{"formula": "NbPtS2TeSe", "sg": "P1", "xc": "BEEF-vdW", "remark": "doubtful: it includes the strain energy of another functional's geometry", "energy relative to the P1 order with 80% unlike pairs [meV/atom]": 17.89}